DFT results

Q: What does transition-state theory on optB88-vdW//r²SCAN+rVV10 (no better than guessing on published processes) give for the initial uptake of Hf(NO3)4 with no inhibitor on clean copper (111) versus OH-terminated amorphous SiO2 (4.1 OH/nm²) (precursor partial pressure 10 Pa) (remark: r2SCAN+rVV10 missed its lab check on sticking probabilities; first steps on ideal surfaces, not a film's selectivity; one patch of a glass that a learned potential made; the slab has a lower form; this approach missed its lab check on selectivity; uptake on Cu(111) may be too high)?
A: The lg of the substrate-to-substrate uptake rate ratio, Cu(111) divided by SiO2, T = 250 °C is 2.4 and the lg of the substrate-to-substrate uptake rate ratio, Cu(111) divided by SiO2, T = 350 °C is 3.0.